Calculated properties

ZrMoN in P4/nmm, wavelength: 633, thickness: 10 / r2SCAN meta-GGA / lowest principal plasma energy: 4.71 eV / middle principal plasma frequency normalised by the highest: 1 / reflectance at 633 nm: 43 % / localised surface plasmon Q factor (−ε1/ε2) for 633 nm light: 0.00 / CIELAB lightness: 71 / a*: 2
MgBeTe2 in I-42d / HSE06 hybrid DFT / theoretical VBM–CBM gap: 2.90 eV
tetraphosphorus nonaoxide in R-3c / an optimally tuned hybrid / theoretical VBM–CBM gap: 9.12 eV
hexagonal tantalum diboride, dilute Sr solute / r2SCAN meta-GGA / dilute heat of solution of Sr: 1.81 eV / dissolution energy of strontium at saturation: 2.76 eV / ΔV per Sr atom: 9.3 Å^3
CrCaTeO₆ in P-31c, start: r²SCAN / G₀W₀@r2SCAN / r2SCAN+G0W0 band gap: 2.21 eV / G0W0/r2SCAN lowest spin-allowed direct bandgap: 2.28 eV / CBM exchange splitting ΔEex (G₀W₀/r²SCAN): 0.00 eV / energy separation between the spin-up and spin-down valence band maxima in single-shot GW starting from r2SCAN: 0.00 eV
Sr₃GeS₄ in Pmn2₁ / r2SCAN+rVV10 / cell volume per atom: 26.3 Å3/atom
bismuth tungstate(110) in Aea2 / band alignment (HSE06, as a correction to r2SCAN) (remark: a learned potential puts a cut that couldn't be used 0.12 J/m² lower) / barrier height for electron injection from InP (HSE06): 1.02 eV / Ev(InP) − Ev at the HSE06 level: 1.17 eV / minimum carrier injection barrier from InP at the lowest-energy surface in HSE06: 1.02 eV
CdCu₂SiTe₂S₂ in Fmm2 / r2SCAN+rVV10 / cell volume per atom: 23.0 Å3/atom
WTa₃ in Immm / r2SCAN meta-GGA / cell volume per atom: 17.4 Å3/atom
Pt5CdP in P4/mmm / r2SCAN meta-GGA / cell volume per atom: 15.7 Å3/atom
WTaTi₂B₄ in Pmm2 / r2SCAN meta-GGA / E_f: -0.87 eV/atom
potassium metaarsenate in P-1 / HSE06 hybrid DFT / theoretical VBM–CBM gap: 5.36 eV
NbSe₅ in P-1, spin-unpolarized / r2SCAN+rVV10 / cell volume per atom: 25.6 Å3/atom
AgIr₇Co₂₄Sc₁₆ in C2/m / r2SCAN meta-GGA / magnetic moment per atom: 0.00 μ_B/atom
VNi₇Mg₂₄O₃₂ in Pm-3m / r2SCAN+U / elastic shear modulus: 130 GPa / Young's modulus E: 313 GPa
Mo₄Ta₃Ti₂(110) in I4/mmm / r2SCAN meta-GGA / electron work function: 4.70 eV
Hg₃TeSe₂ in Cc / r2SCAN+rVV10 / elongation of the equilibrium crystal habit: 1.04 / flatness of the crystal's equilibrium form: 1.01 / area fraction of the dominant facet family in the Wulff shape: 29 % / Wulff-shape surface energy Σγ_hkl A_hkl/ΣA_hkl: 0.29 J m⁻² / formation energy at a particle size of 5 nm: -0.129 eV/atom / Wadell sphericity of the Wulff polyhedron: 0.913
Hf₃ScS₆ in C2/m / GGA-PBEsol / theoretical density: 6.61 g cm⁻³ / formation energy with respect to competing phases: -5 meV per atom / density of states at the Fermi level: 0.40 per eV per atom
PdBiS in P2₁3 / HSE06 with spin-orbit coupling / theoretical VBM–CBM gap: 0.00 eV
CdCuAgSiS₄ in Pc / a learned potential, on slabs that it relaxed and DFT didn't / area-weighted surface energy of the Wulff shape (MLIP-relaxed slabs, no DFT relaxation): 0.47 J m⁻² / percentage area of the dominant form in the equilibrium habit, from slabs optimised with a machine-learned interatomic potential and not DFT: 43 % / equilibrium morphology flatness from MLFF-optimised slabs without DFT re-optimisation: 1.49 / elongation of the equilibrium crystal shape from slabs relaxed with a machine-learned potential rather than DFT: 1.46 / ECS sphericity from MLFF-relaxed slabs without DFT relaxation: 0.851
Ru₃MnTi₄(111) in P4/mmm / r2SCAN meta-GGA / electron work function: 4.19 eV
half-Heusler MgNiBi in F-43m / r2SCAN meta-GGA / theoretical density: 8.14 g cm⁻³ / formation energy with respect to competing phases: -22 meV per atom / energy of cohesion: 3.09 eV/atom / density of states at the Fermi level: 0.48 per eV per atom
Mn3Pd7 in C2/m, (40-1) surface / r2SCAN meta-GGA / electron work function: 4.41 eV
HgInAsSe in R3m / r2SCAN+rVV10 / theoretical density: 6.83 g cm⁻³ / formation energy with respect to competing phases: 24 meV per atom / energy of cohesion: 2.61 eV/atom